DFT results

compound, space group, case, functional, remark, result
WVSi2C4, "P3m1, #156", -, SCAN, doubtful: it includes the strain energy of another functional's geometry, energy of formation 0.05 eV/atom
Mg-Pt compound MgPt5, "Cmmm, #65", uniaxial strain ∥ [100]: +1.5%, DFT-PBEsol, -, "density of states within about 0.2 eV of the Fermi level 0.785 states/eV per atom; energy relative to the unstrained cell 1.949 meV/atom; uniaxial stress, positive in tension 2.940 GPa"
Sn7Se2Te5, "C2/m, #12", "+3% shear, axes [100] and [010]", HSEsol, -, theoretical band gap 0.00 eV
Sr2TlTaO6 (strontium thallium tantalum oxide), "Fm-3m, #225", -, DFT-HSE06, -, energy of formation -2.41 eV/atom